{"compound": "ordered Cs0.5Rb1.5KTlTe2", "space_group": "Pm", "method": "HSE06", "ΔEf [eV per atom]": -0.90}